{"compound": "Sn2Te5(20-1) surface", "space_group": "C2/m", "system": "top layer Te, then Te and Sn, from the bulk band edges", "method": "DFT-HSE06", "VBM depth below vacuum [eV]": 4.76}
{"compound": "BaTeO3", "space_group": "P2_1/m", "system": "oxygen-site nitrogen, on the 2e position, fractional coordinates 0.85, 0.25, 0.89", "method": "r2SCAN with HSE06 band edges", "remark": "further charges may be stable", "(+3/+1) transition level above the valence band [eV]": 1.11, "(+3/+1) transition level below the conduction band [eV]": 2.78, "(0/-1) acceptor level above the valence band [eV]": 1.95, "(0/-1) acceptor level below the conduction band [eV]": 1.95}